Computed values

With r2SCAN+SOC, we obtain for a (101) slab of Ru2IrSi3 [P4/mmm] (film 5.6 angstroms in thickness) (remark: doubtful) a density of states within about 0.2 eV of the Fermi level of 0.417 states/eV per atom. With WC, we obtain for La2Ni2In [P4/mbm] a density of states within about 0.2 eV of the Fermi level of 0.704 states/eV per atom. With r2SCAN meta-GGA, we obtain for Mg4Rh2SnGe [P-6m2] a density of states within about 0.2 eV of the Fermi level of 0.332 states/eV per atom. Calculations on a (110) slab of MgTaRu2 [Fm-3m] (film 4.4 angstroms in thickness) with HLE17 yield a density of states within about 0.2 eV of the Fermi level of 1.126 states/eV per atom. Calculations on a (100) slab of LaRhNiSnSb [P4/nmm] (film 6.6 angstroms in thickness) with DFT (PBEsol) (remark: doubtful) yield a density of states within about 0.2 eV of the Fermi level of 0.812 states/eV per atom. Calculations on a (10-10) slab of ZrCu2Ga [P63/mmc] (film 7.2 angstroms in thickness) with HSE06 hybrid DFT yield a density of states within about 0.2 eV of the Fermi level of 0.389 states/eV per atom. With HISS, we obtain for a (10-10) slab of Ba2Mg6Sn3 [P-62m] (film 22.7 angstroms in thickness) a density of states within about 0.2 eV of the Fermi level of 0.273 states/eV per atom. With DFT (PBEsol), we obtain for a (010) slab of GdRu2B2 [Fddd] (film 6.7 angstroms in thickness) a density of states within about 0.2 eV of the Fermi level of 0.724 states/eV per atom, a spin polarisation near the Fermi level of -5.05 % and a largest spin moment on one atom of 6.926 μB. With DFT (PBEsol), we obtain for a (100) slab of YZnGa3 (thickness ~8 Å, Sn replacing the outermost Ga atoms) (remark: doubtful) a density of states within about 0.2 eV of the Fermi level of 0.428 states/eV per atom. Calculations on a (110) slab of Zr2Ti2CrN5 [I4mm] (film 4.4 angstroms in thickness) with r2SCAN meta-GGA (remark: not the ground state) yield a density of states within about 0.2 eV of the Fermi level of 0.414 states/eV per atom, a spin polarisation near the Fermi level of -6.14 % and a largest spin moment on one atom of 2.834 μB. Calculations on a (100) slab of BaPtGe3 [I4mm] (film 6.8 angstroms in thickness) with r2SCAN meta-GGA (remark: doubtful) yield a density of states within about 0.2 eV of the Fermi level of 0.425 states/eV per atom. With DFT (PBEsol), we obtain for a (100) slab of iridium dioxide [P42/mnm] (film 4.5 angstroms in thickness) a density of states within about 0.2 eV of the Fermi level of 0.935 states/eV per atom.